formula & symmetry & theory & remark & result \\
\hline
Cd4HgSe5 & I-4m2 & r²SCAN & - & harmonic mean of the directional hole effective masses 0.175 m₀ \\
AuInSe2 & P1 & r²SCAN & - & harmonic mean of the directional hole effective masses 1.107 m₀; highest Γ-point phonon frequency of the simulation cell 236.4 cm-1 \\
triclinic Zn$_4$Mg$_4$Se$_3$S$_5$ & P1 & r²SCAN & - & harmonic mean of the directional hole effective masses 0.572 m₀; highest Γ-point phonon frequency of the simulation cell 357.4 cm-1; mixing energy relative to MgZnS$_2$ and MgZnSe$_2$ in the Pna21 structure 2.126 meV/atom \\
monoclinic HgTeSeS & C2/m & rVV10 & doubtful: the gap is so narrow that the bands may be inverted & harmonic mean of the directional hole effective masses 0.445 m₀ \\
LuBiO4 & C2/c & r²SCAN & - & harmonic mean of the directional hole effective masses 2.968 m₀ \\
cubic Ba$_3$GeO$_5$ & P$\bar{4}$3m & HSE12 & doubtful & harmonic mean of the directional hole effective masses 1.003 m₀ \\
trigonal Cu$_2$Mg$_2$Ca$_3$As$_4$ & P$\bar{3}$m1 & PBEsol & doubtful: the gap is so narrow that the bands may be inverted & harmonic mean of the directional hole effective masses 0.122 m₀ \\
orthorhombic BiZn$_3$Sr$_3$Na$_3$As$_2$ & Imm2 & PBEsol & doubtful: the gap is so narrow that the bands may be inverted & harmonic mean of the directional hole effective masses 0.219 m₀ \\
tetragonal CuAgBa$_2$Te$_2$F$_2$ & P$\bar{4}$m2 & r2SCAN+D3(BJ)-ATM & - & harmonic mean of the directional hole effective masses 0.580 m₀ \\
tetragonal SnCa$_3$Te$_4$ & I$\bar{4}$2m & PBEsol & - & harmonic mean of the directional hole effective masses 0.983 m₀ \\
MgMoTeO6 & P312 & PBEsol & - & harmonic mean of the directional hole effective masses 1.204 m₀; c$_{13}$ 54.21 GPa; c$_{33}$ 135.4 GPa; c$_{44}$ 48.49 GPa \\
rhombohedral TaScMg$_2$O$_6$ & R3 & AM05 & - & harmonic mean of the directional hole effective masses 2.057 m₀ \\
rhombohedral AlCdSbSe & R3m & WC & - & harmonic mean of the directional hole effective masses 0.139 m₀ \\
KSrCO3F & P-6m2 & PBEsol & doubtful & harmonic mean of the directional hole effective masses 1.795 m₀ \\
rhombohedral ReZnO$_3$ & R$\bar{3}$ & PBEsol & doubtful & harmonic mean of the directional hole effective masses 1.205 m₀ \\
monoclinic AlYSi$_2$O$_7$ & C2 & r2SCAN+rVV10 & doubtful & harmonic mean of the directional hole effective masses 2.424 m₀ \\
orthorhombic SnZnO$_3$ & Amm2 & AM05+U & doubtful & harmonic mean of the directional hole effective masses 1.447 m₀ \\
hexagonal BeKSb & P6$_3$/mmc & PBEsol & - & harmonic mean of the directional hole effective masses 0.277 m₀; polycrystalline shear modulus in the Voigt-Reuss-Hill approximation 24.60 GPa; E$_{VRH}$ 59.21 GPa; c$_{11}$ 100.8 GPa; c$_{12}$ 25.29 GPa \\
Zn4SSeTe2 & P-42m & PBEsol & - & harmonic mean of the directional hole effective masses 0.208 m₀; polycrystalline shear modulus in the Voigt-Reuss-Hill approximation 26.91 GPa; E$_{VRH}$ 70.09 GPa; c$_{11}$ 82.72 GPa; c$_{12}$ 47.85 GPa \\
LiIn2BiI6 & R3 & vdW-DF3-opt2 & - & harmonic mean of the directional hole effective masses 0.841 m₀ \\
rhombohedral HgMgS$_2$ & R$\bar{3}$m & MGGAC & - & harmonic mean of the directional hole effective masses 1.083 m₀ \\
monoclinic Al$_2$Ag$_2$S$_3$Te & C2 & r2SCAN+D4 & doubtful & harmonic mean of the directional hole effective masses 1.371 m₀ \\
monoclinic Cu$_2$CaSeS & C2/m & r²SCAN & - & harmonic mean of the directional hole effective masses 0.387 m₀; highest Γ-point phonon frequency of the simulation cell 285.2 cm-1; mixing energy relative to CaCu$_2$S$_2$ and CaCu$_2$Se$_2$ in the P$\bar{3}$m1 structure 2.901 meV/atom \\
trigonal Al$_2$Mg$_2$S$_3$Te$_2$ & P$\bar{3}$m1 & r2SCAN+D3(BJ) & - & harmonic mean of the directional hole effective masses 0.366 m₀ \\
rhombohedral InSiTe$_3$ & R$\bar{3}$ & HSE06+D3(BJ) & doubtful & harmonic mean of the directional hole effective masses 0.383 m₀ \\
trigonal ZrLiCsF$_6$ & P312 & WC & - & harmonic mean of the directional hole effective masses 2.683 m₀ \\
orthorhombic TiHfS$_4$ & Pmn2$_1$ & r²SCAN & - & harmonic mean of the directional hole effective masses 0.918 m₀ \\
CaPb4S5 & Immm & r2SCAN+rVV10 & - & harmonic mean of the directional hole effective masses 0.222 m₀ \\
monoclinic SnTi$_2$CaSrO$_8$ & Cm & LDA & doubtful & harmonic mean of the directional hole effective masses 2.631 m₀ \\
monoclinic Zr$_3$Zn$_2$O$_8$ & C2/m & PBEsol & - & harmonic mean of the directional hole effective masses 1.452 m₀ \\
monoclinic GaInSe$_2$ & P2$_1$/m & r²SCAN & - & harmonic mean of the directional hole effective masses 0.634 m₀; highest Γ-point phonon frequency of the simulation cell 310.2 cm-1 \\
monoclinic BaSb$_2$O$_6$ & C2/m & HSE06 & doubtful & harmonic mean of the directional hole effective masses 2.664 m₀ \\